Calculated properties

[HSE06 ΔSCF on r2SCAN+rVV10 geometries] clean Si(100)-p(2×2) surface with asymmetric dimers, N atom (in C2H6N; bonded to 2 C, and to Si of the surface) of the adsorbed product of the step Ti(NMe2)4 → Ti(NMe2)3* + NMe2*, areal coverage of 0.85 per square nanometer (remark: its lab check passed, but had no case like this; the product may have lower forms): core-level N 1s binding energy (from the vacuum level of the adsorbate-free surface, calibrated to one measured line) = 403.31 eV
[HSE06 ΔSCF on r2SCAN+rVV10 geometries] hydroxylated monoclinic HfO2(-111), with 2.3 terminal OH, 2.3 bridging OH and 2.3 H2O per nm², N atom (in C12H33HfN4; bonded to 2 C and Hf; one of 2 alike) of reacted Hf(NEtMe)4 (turned into C12H33HfN4 (with H from the slab, on Hf and O)), coverage 0.76 per nm² (remark: its lab check passed, but had no case like this; other products may be lower): core-level N 1s binding energy (from the vacuum level of the adsorbate-free surface, calibrated to one measured line) = 402.34 eV
[PBEsol ΔSCF on r2SCAN+rVV10 geometries] amorphous InGaZnO4 with 6.9 OH per nm², N atom (in C6H17HfN2O; bonded to 2 C and Hf) of the adsorbed product of the step O-Hf(NEtMe)3* + H2O → O-Hf(NEtMe)2(OH)* + HNEtMe (earlier: Hf(NEtMe)4 binds at O-H and loses NEtMe as HNEtMe), coverage 0.86 per nm² (remark: its lab check passed, but had no case like this; one small patch, and a learned potential made the glass; the surface is metastable, as it has a lower form; the product may have lower forms): core-level N 1s binding energy (from the vacuum level of the adsorbate-free surface, calibrated to one measured line) = 401.96 eV
[HSE06 ΔSCF] nitrided SiO2 on 4H-SiC(11-20), N atom (bonded to 3 Si at 1.73 to 1.75 Å; 4.4 Å from the defect's centre; 1.0 Å into the 4H-SiC from the interface) at interstitial H (charge -1; 2.4 Å into the amorphous SiO2 from the interface) in a stack (remark: atoms' shifts narrowly missed their lab check; one small model of the interface): core-level N 1s binding energy (from the valence band maximum of 4H-SiC, calibrated to one measured line) = 395.53 eV